Simulation summary

We ran rev-vdW-DF2 on the reaction C2* → 2 C* on Si-terminated ZrSi2(021) (axes c < a < b) (remark: this method missed its lab check; a much lower path may exist) and found that its activation barrier from the adsorbed reactant is 2.14 eV.

We ran PBE0-D3(BJ)//ωB97X-D3(BJ) on the gas-phase dissociation BH(NMe3) → B(NMe3) + H (remark: not checked against measurements; a ground state's spin is unsure) and found that its bond dissociation energy at 0 K is 3.46 eV.

We ran transition-state theory on r²SCAN on r²SCAN+rVV10 geometries on one Kr atom in amorphous HfSiO4 (remark: not checked against measurements; a learned potential made the glass; uncertain by an order of magnitude or more; a real film may be far more permeable; in some cells the top is approximate, as no saddle converged) and found that its log10 of the permeability in mol/(m s Pa) (dilute gas, 25 °C, median over 5 cells) is -66.0, its log10 of the permeability in mol/(m s Pa) (dilute gas, 200 °C, median over 5 cells) is -46.9, its log10 of the permeability in mol/(m s Pa) (dilute gas, 400 °C, median over 5 cells) is -37.2 and its log10 of the permeability in mol/(m s Pa) (dilute gas, 900 °C, median over 5 cells) is -27.4.

We ran PBE0-D3(BJ) on the gas-phase reaction HfCl4(NCMe) → HfCl4 + MeCN (NCMe: acetonitrile) (remark: not checked against measurements) and found that its bond dissociation enthalpy at 298 K is 66.7 kJ/mol and its reaction entropy at 298 K and 1 bar is 135 J/(mol K).

When Gd on In's site in zinc-blende InP (F-43m) is calculated with r²SCAN+rVV10, the Bader charge of the Gd atom (defect charge 0) is 1.72 e.

We ran ωB97M-V//ωB97X-D3(BJ) on the gas-phase dissociative electron attachment e⁻ + SiMe3Et → SiMe3⁻ + C2H5 (remark: not checked against measurements) and found that its thermochemical threshold energy at 0 K is 2.91 eV.

When reacted O2 (turned into CH3O2 (with CH3 from the slab, on Si)) on amorphous SiO<sub>2</sub> bearing 4.1 silicon-bound CH<sub>3</sub> groups per square nanometer (areal coverage of 0.69 per square nanometer) is calculated with r²SCAN on r²SCAN+rVV10 geometries (remark: one small patch, and a learned potential made the glass; other products may be lower), the shift of the vacuum level by the adsorbate (relative to the adsorbate-free surface) is -0.04 eV.

When an O atom (bonded to 1 In, 1 Ga and 1 Zn; to 2 In and 1 Ga without the defect; 2.48 Å from the defect) at interstitial H (charge -1; as H on metal; nearest metals In at 1.8 Å, In at 2.0 Å, Ga at 2.8 Å, Zn at 3.3 Å and Zn at 3.4 Å) in amorphous oxide with a metal composition of In:Ga:Zn = 4:2:3 is calculated with HSE06 on r²SCAN geometries (remark: such values missed their lab check; a learned potential made the glass; usually not the lowest form at this charge; includes a lasting rearrangement of the glass), the quadrupole coupling C_Q of ¹⁷O is 4.78 MHz.